Calculated properties

orthorhombic Ni2GeSi (100) surface [Pmn2_1], 10.1 Å film / GGA-PBEsol / surface energy: 1.9 J/m2